At the r2SCAN meta-GGA level, S trapped at a vacancy of Ta in Ta2N [P-31m] (S next to 5 Ta and 1 N, host N displaced off the lattice sites) shows a S vibrational energy ħω (lowest of three modes, frozen host lattice) of 26 meV, an energy quantum of the second-highest of the three localised sulfur vibrations with the host held fixed of 51 meV and an energy of the highest of the three local vibrational modes of S in a frozen host lattice of 57 meV.